DFT results

Formula, Space group, System, Method, Remark, Result
Ba3P14, "P2_1/c, #14", -, r2SCAN+SOC, -, undoped carriers of each sign (900 K) 2e+15 per cm³
Rh2NiSr8, "P-1, #2", -, r2SCAN, -, field gradient Vzz (Ni) -2.07 ×10²¹ V/m²; field gradient's asymmetry (Ni) 0.91; quadrupole coupling size (Ni) 8.12 MHz; highest NQR line (Ni) 4.58 MHz; field gradient Vzz (Rh) -3.45 ×10²¹ V/m²; field gradient's asymmetry (Rh) 0.43
VTaO5, "P2_1/c, #14", "W at the Ta position (W_Ta), at (0.06, 0.25, 0.36), Wyckoff 4e, for the growth condition that minimizes the defect's E_f", r2SCAN with HSE06 band edges, further charges may be stable, formation energy with Fermi level at valence band top (charge +1) -2.76 eV
NpLaLi2O2Se2, "P4mm, #99", -, r2SCAN, -, field gradient Vzz (Li) 0.031 ×10²¹ V/m²; field gradient's asymmetry (Li) 0.97; quadrupole coupling size (Li) 0.030 MHz; highest NQR line (Li) 0.017 MHz; field gradient Vzz (La) 8.19 ×10²¹ V/m²; field gradient's asymmetry (La) 0.00
InS, P63/mmc, holes, HSE06+SOC, -, highest power factor over relaxation time (900 K) 27 ×10¹⁰ W/(m K² s)
RaFeAsO, P4/nmm, -, r2SCAN, -, states at Fermi level with spin-orbit coupling 0.69 per eV per atom
I4/mmm Bi2O2Se(103) on Pm-3m CsPbBr3(110), -, -, r2SCAN+rVV10 with HSE06 band edges, this method missed its lab check, conduction offset (film less substrate) -0.68 eV
MgCu2O4, "I4_1/a, #88", "native Cu interstitial (Cu_i), atomic chemical potentials pinned by the products of host decomposition", r2SCAN with HSE06 band edges, -, formation energy with Fermi level at valence band top (charge +2) 0.01 eV
NpHgNaBr6, "P312, #149", -, r2SCAN+U, -, field gradient Vzz (Hg) 1.02 ×10²¹ V/m²; field gradient's asymmetry (Hg) 0.66
Rb2Si2O5, C2/c, electrons, HSE06+SOC, -, Seebeck coefficient at 300 K (doping 1e+20 per cm³) -65 μV/K
scheelite-type HfGeO4, -, Sb at the Ge position (SbGe), DD-RSH-CAM, -, transition level above valence band (+1/-1) 5.18 eV; transition level below conduction band (+1/-1) 2.50 eV
Co4ZrHf3, "R-3m, #166", -, r2SCAN+SOC, -, magnetic anisotropy constant -0.026 MJ/m³; magnetic anisotropy energy -0.0052 meV per magnetic atom
K3Ca(AsO4)2, C2/m, -, r2SCAN shifted to the HSE06 gap, -, Abbe number 7.5
GaCuSr2O3S, "P4/nmm, #129", "Mg at the Ga position (MgGa), in the growth regime where the defect forms most readily", r2SCAN with HSE06 band edges, -, formation energy with Fermi level in mid gap -0.30 eV
Ga8Zn5Mg, "I-4, #82", -, r2SCAN, -, universal anisotropy index 0.88
Pt2HfCa, "P4/mmm, #123", -, r2SCAN, -, quadrupole coupling size (Hf) 757 MHz; highest NQR line (Hf) 162 MHz; field gradient Vzz (Pt) -9.43 ×10²¹ V/m²; field gradient's asymmetry (Pt) 0.00